Computed values

- Zn2ZrGeN4 in Cm, No. 8: r²SCAN net spin moment 0.0 μB per atom
- KAg2NbSe4 in Ama2: HSEsol net spin moment 0.0 μB per atom
- VPd5 in C2/m, No. 12: r²SCAN net spin moment 0.3 μB per atom
- KCuFe2Se4·H2O in P41: r²SCAN net spin moment 0.0 μB per atom
- BiNbSe4 in P2/c, No. 13: r²SCAN+rVV10 net spin moment 0.0 μB per atom
- Mg2Ga2O5 in Pbam, No. 55: r²SCAN net spin moment 0.0 μB per atom
- Mn4Al2B4O12Te in I-42m, No. 121: r²SCAN+U net spin moment 0.0 μB per atom
- V3Si2O8 in Pc, No. 7: r²SCAN+U net spin moment 0.0 μB per atom
- C49 zirconium disilicide: r²SCAN net spin moment 0.0 μB per atom
- NaCl-type scandium monoarsenide: r²SCAN net spin moment 0.0 μB per atom
- Al2GeSiTe6 in R-3: r²SCAN+rVV10 net spin moment 0.0 μB per atom
- YFeNi2Ge2 in P-3m1: r²SCAN net spin moment 0.0 μB per atom
- Ba3IrO5 in I4/mmm, No. 139: r²SCAN net spin moment 0.0 μB per atom
- calcium fluosilicate in Fm-3m, No. 225: r²SCAN+rVV10 net spin moment 0.0 μB per atom
- ZrNbO4 in P-1, No. 2: r²SCAN net spin moment 0.0 μB per atom
- Co2FeRuS5 in I-4, No. 82: r²SCAN+rVV10 net spin moment 0.0 μB per atom